Computed values

An O atom (bonded to 2 In and 1 Ga; 3.21 Å from the defect) at interstitial H (charge -1; as H on metal; nearest metals Ga at 1.7 Å, Zn at 1.8 Å, Zn at 2.6 Å, In at 3.0 Å and Ga at 3.1 Å) in a-InGaZnO4 obtained at a quenching rate of 270 K ps⁻¹ was studied in DFT (r2SCAN) (remark: not checked against measurements; a learned potential made the glass; usually not the lowest form at this charge; without the cell's charged background, about 0.2 eV higher per unit of positive charge; with the core hole its sign may differ), where its initial-state ΔBE(O 1s) vs. the O mean in the defect-free film equals -0.37 eV and its initial-state O 1s core-level binding energy shift relative to the same atom in the defect-free structure equals -0.09 eV.

Within DFT (r2SCAN), an O atom (bonded to 2 In, 1 Ga and 1 Zn; to 1 In, 1 Ga and 1 Zn without the defect; 2.85 Å from the defect) at interstitial H (charge -1; as H on metal; nearest metals In at 1.8 Å, Ga at 2.3 Å, Ga at 2.7 Å, Zn at 2.8 Å and Zn at 3.0 Å) in amorphous 4:2:3 indium-gallium-zinc oxide (remark: not checked against measurements; a learned potential made the glass; usually not the lowest form at this charge; without the cell's charged background, about 0.2 eV higher per unit of positive charge; with the core hole its sign may differ) is found to have an initial-state ΔBE(O 1s) vs. the O mean in the defect-free film of -0.54 eV and an initial-state O 1s core-level binding energy shift relative to the same atom in the defect-free structure of -0.27 eV.

An O atom (bonded to 4 Zn; 3.47 Å from the defect) at an O vacancy (charge 0; the missing O was bonded to 4 Zn; nearest metals Zn at 1.5 Å, Zn at 1.8 Å, Zn at 1.9 Å, Zn at 3.2 Å and Zn at 3.3 Å) in amorphous 1:1:4 indium-gallium-zinc oxide was studied in DFT (r2SCAN) (remark: not checked against measurements; a learned potential made the glass; with the core hole its sign may differ), where its initial-state ΔBE(O 1s) vs. the O mean in the defect-free film equals 0.04 eV and its initial-state O 1s core-level binding energy shift relative to the same atom in the defect-free structure equals -0.06 eV.

Within DFT (r2SCAN), an O atom (bonded to 1 In, 1 Ga and 2 Zn; 3.27 Å from the defect) at an O vacancy (charge 0; the missing O was bonded to 1 In, 1 Ga and 1 Zn; nearest metals Ga at 1.5 Å, In at 1.9 Å, Zn at 2.5 Å, Ga at 3.4 Å and Zn at 3.5 Å) in amorphous 2:1:1 indium-gallium-zinc oxide (remark: not checked against measurements; a learned potential made the glass; with the core hole its sign may differ) is found to have an initial-state ΔBE(O 1s) vs. the O mean in the defect-free film of 0.05 eV and an initial-state O 1s core-level binding energy shift relative to the same atom in the defect-free structure of 0.13 eV.